formula, symmetry, case, theory, remark, ²⁷Al isotropic hyperfine coupling constant [MHz], ²⁷Al anisotropic hyperfine constant b (A∥ = a + 2b) [MHz]
wurtzite AlN, P63mc, "Fe on Al's site, charge -1, spin 2, about Cs symmetry, nucleus: Al with 4 N at 1.84 to 1.91 Å, 3.13 Å from the atom with the most spin, mean of 2 alike", hybrid DFT (HSE06), the isotropic part lacks core polarization, 1.54, 0.59